DD-r2SCAN gives the aluminum–tantalum complex (Al_Zr–Ta_Hf) in ordered Hf0.5Zr0.5O2 [Pc] (atomically ordered alloy, global-minimum geometry for each charge state q) (remark: its two charges lie on unlike sites or axes; not checked against measurements) an ε(-1/-2) − Ev of 5.74 eV, a ∂(ε(-1/-2) − E_VBM)/∂P of 39 meV/GPa and a linear pressure coefficient of E_CBM − ε(-1/-2) of -25 meV/GPa.
HSE06 hybrid DFT predicts that an oxygen divacancy (Vac_O–Vac_O) in monoclinic HfO2 (4-fold Hf-coordinated O site (mean distance 2.20 Å) and 4-fold Hf-coordinated O site (mean distance 2.20 Å), total magnetic moment 0 μB for q = 0 and 1 μB for q = -1, metastable configuration for q = 0) has an ε(0/-1) − Ev of 4.88 eV and an Ec − ε(0/-1) of 0.84 eV.
DD-RSH-CAM predicts that an iridium atom occupying a cadmium lattice site in hawleyite (CdS) (remark: spin-orbit coupling matters here, and is left out; less sure for a partly filled d or f shell) has an ε(+2/+1) − Ev of 0.69 eV, an Ec − ε(+2/+1) of 1.99 eV, an ε(+1/0) − Ev of 1.12 eV and an Ec − ε(+1/0) of 1.56 eV.
HISS predicts that a rhenium atom occupying an aluminum lattice site in wurtzite AlN [P63mc] (net spin moment: 0 μB for charge 0, 1 μB for charge -1, metastable defect configuration for charge -1) (remark: this method missed its lab check) has an ε(0/-1) − Ev of 5.13 eV and an Ec − ε(0/-1) of 1.48 eV.
r2SCAN meta-GGA gives the lanthanum–oxygen complex (La_Al–O_i) in alpha-Al2O3 (most stable configuration of each charge state) (remark: not checked against measurements) an ε(+1/0) − Ev of 0.78 eV, a ∂(ε(+1/0) − E_VBM)/∂P of -2 meV/GPa and a linear pressure coefficient of E_CBM − ε(+1/0) of 51 meV/GPa.
r2SCAN with HSE06 band edges predicts that a tin atom occupying a silicon lattice site in ZrSiO4 [I41/amd] (remark: the host's gap may be too narrow) has an ε(0/-2) − Ev of 5.16 eV and an Ec − ε(0/-2) of 1.29 eV.
r2SCAN+rVV10 with HSE06 band edges predicts that chromium at an interstitial site in orthorhombic Sb2Se3 (remark: a lower state may be missing; less sure for a partly filled d or f shell; a charge may not be stable) has an ε(-1/-3) − Ev of 1.25 eV and an Ec − ε(-1/-3) of 0.17 eV.
r2SCAN with HSE06 band edges gives a palladium atom occupying an indium lattice site in ordered In0.25Al0.75As [P-43m] (ordered alloy) (remark: less sure for a partly filled d or f shell) an ε(+1/0) − Ev of 0.41 eV, an Ec − ε(+1/0) of 1.74 eV, an ε(0/-1) − Ev of 0.95 eV, an Ec − ε(0/-1) of 1.20 eV, an ε(-1/-2) − Ev of 1.66 eV and an Ec − ε(-1/-2) of 0.49 eV.